Calculations on Mo1 N3 Ta2 (space group R32, rhombohedral) with MACE-MPA-0 (machine-learned potential) yield a ΔHf of -0.84 eV per atom.